DFT results

When C$_4$H$_4$Br$_2$ (P$\bar{1}$, No. 2) is calculated with r2SCAN+D3(BJ), the volume is 14.3 Å³/atom.